DFT results

r2SCAN+rVV10 run on CsMnPaSe3 [Cmcm] finished: Mn magnetic moment = 3.86 μ_B, Pa magnetic moment = -1.05 μ_B
HSE06 run on WN [Cm, no. 8] finished: calculated electronic band gap = 0.00 eV
r2SCAN run on Zr6Pd7Ga16 [Fm-3m] finished: occupation n_4p per Ga atom = 2.2, centre of gravity of the occupied Ga 4p states with respect to the Fermi energy = -3.92 eV
r2SCAN run on HfTi5In6 [Immm] finished: N(EF) including spin-orbit coupling = 0.43 per eV per atom
r2SCAN run on Sc4MnRh5 [P4/mmm, no. 123] finished: reflectance (λ = 450 nm) = 34 %, reflectance (λ = 550 nm) = 44 %, reflectance (λ = 633 nm) = 58 %, reflectance (λ = 650 nm) = 59 %
r2SCAN run on Gd2Cu2In [P4/mbm] finished: plasma frequency = 3.73 eV, r.m.s. Fermi speed = 4.97 ×10⁵ m/s, ρλ = 18.5 ×10⁻¹⁶ Ω m², ħω_p,min = 3.02 eV, max. plasma freq. = 4.84 eV, electrical resistivity times electron mean free path (ρ·λ) for transport along the best axis = 10.5 ×10⁻¹⁶ Ω m²
r2SCAN run on Ba8Pt2AuIn [P2/m, no. 10] finished: ρλ along the worst axis = 64.4 ×10⁻¹⁶ Ω m²
r2SCAN+rVV10 run on Ba4BiSbO [Cmcm] finished: C11 = 74.6 GPa, C12 = 22.4 GPa, C13 = 21.8 GPa, C22 = 55.4 GPa, C23 = 21.0 GPa, C33 = 74.4 GPa
r2SCAN+rVV10 shifted to the HSE06 gap run on Cs2MnAlS4 [Fddd, no. 70] finished: RI at 589 nm (along a) = 2.33, refractive index n along [010] at λ = 589 nm = 1.67, refractive index along the c axis at 589 nm = 2.09
r2SCAN run on CaPt2Zn5 [Immm, no. 71] finished: reflectance (λ = 450 nm) = 65 %, reflectance (λ = 550 nm) = 73 %, reflectance (λ = 633 nm) = 70 %, reflectance (λ = 650 nm) = 71 %
r2SCAN run on CrCoRu2 [P4/mmm, no. 123] finished: minimum cobalt–ruthenium bond distance d_min = 2.60 Å, minimum chromium–ruthenium bond distance d_min = 2.60 Å
r2SCAN run on TaNiRuRh [Pmmm, no. 47] finished: occupation n_5d per Ta atom = 3.8, centre of gravity of the occupied Ta 5d states with respect to the Fermi energy = -3.31 eV, occupation n_3d per Ni atom = 8.7, centre of gravity of the occupied Ni 3d states with respect to the Fermi energy = -2.09 eV, occupation n_4d per Ru atom = 7.3, centre of gravity of the occupied Ru 4d states with respect to the Fermi energy = -2.73 eV
r2SCAN+SOC run on BaMgF4 [Cmcm, no. 63] finished: spin splitting of the valence band = 0.00 meV, spin-splitting coefficient αVB = 0.00 eV Å, conduction-band spin splitting Δc = 0.00 meV, CB spin-splitting coefficient α = 0.00 eV Å
r2SCAN+U run on Zn3Co2Fe12O24 [Imm2, no. 44] finished: effective mass of electrons = 8.20 m_0
HSE06 run on Rb2Mn2(SO4)3 [P213] finished: calculated electronic band gap = 6.24 eV
r2SCAN+rVV10 run on YIn2SnSe4 [P2/m, no. 10] finished: mean Bader effective charge QB of Y = 1.92 e, mean Bader effective charge QB of In = 0.76 e, mean Bader effective charge QB of Sn = 0.90 e, mean Bader effective charge QB of Se = -1.09 e